DFT results

Compound	Symmetry	Case	Method	Result
Ni4GaAl3	P4/mmm	-	r²SCAN	mass density 6.81 g/cm3; ΔE vs. competing phases 12 meV/atom; energy of cohesion 4.62 eV per atom; density of states at the Fermi energy 0.40 per eV per atom
Th$_{3}$Pt$_{4}$	R-3	He interstitial (He$_{i}$)	r²SCAN	ΔM$_{tot}$ of the cell on adding one He atom 0.00 Bohr magnetons
Tl$_{3}$AsO$_{3}$	R3m	-	r2SCAN+rVV10	calculated E$_{gap}$ 1.4 eV
PbO2	I41/amd	-	r²SCAN	total magnetic moment per atom 0.0 μ_B/atom